r²SCAN gives a Si dangling bond (backed by three Si, a model of the Pb1 centre) with added H near the interface of SiO2/Si(001) (model 3) (at a depth of 1.1 Å in the Si from interface 1) (remark: one site in one model; a lower structure may be missing; the same calculation in HSE06 missed its lab check) a binding energy (positive if bound) relative to interstitial H 8.3 Å into the Si (Fermi level at the VBM of Si) of 2.06 eV, a binding energy (positive if bound) relative to interstitial H 8.3 Å into the Si (Fermi level at mid-gap of Si) of 2.43 eV and a binding energy (positive if bound) relative to interstitial H 8.3 Å into the Si (Fermi level at the CBM of Si) of 2.38 eV.